Q: What does r2SCAN give for a substitutional Sb impurity at the Zn site (Sb$_\text{Zn}$) in defect chalcopyrite zinc gallium sulfide (1 of 5 replaced)?
A: The substitution energy is 3.9 eV.

Q: What does PBE+D3(BJ) give for a substitutional S impurity at the Br site (S$_\text{Br}$) in gold monobromide (Fddd, no. 70) (+2% biaxial strain in the (110) plane, 1/16 doping)?
A: The theoretical widest gap near the Fermi level is 1.596 eV and the theoretical gap between filled and empty levels is 0.312 eV.

Q: What does PBEsol give for a 2D slab of InGa$_{2}$Al$_{3}$Te$_{6}$ (remark: doubtful)?
A: The ionization energy is 5.0 eV.

Task: estimate the WC result for a film, in (100) orientation, of SnSiO$_{4}$ (~9 Å thick, indexed on the ordered crystal's axes).
Answer: theoretical band gap 1.7 eV

Measurements on Gd2O3 (Ia-3) find a formation enthalpy of -3.7718 eV/atom (298.15 K).
Q: What does r2SCAN give for hexagonal Gd2O3 (P-3m1) (remark: doubtful: it includes the strain energy of another functional's geometry)?
A: The formation energy is -3.7 eV per atom.

Q: What does PBE+D3(BJ) give for a 2D slab of antimony tritelluride (R-3m, no. 166) (2-layer stack)?
A: The cleavage energy is 0.5 J/m².

Task: estimate the SevenNet-l3i5 (machine-learned potential) result for Sn3Ge2Si (P3m1).
Answer: shear modulus (Hill average) 16.46 GPa, Young's modulus (Hill average) 44.91 GPa, elastic constant C11 75.54 GPa, elastic constant C12 41.54 GPa, elastic constant C13 43.99 GPa and elastic constant C33 87.41 GPa

Q: What does LDA give for the (10-10) surface of W2Mo (P-3m1) (15.4 Å film)?
A: The work function is 4.1 eV.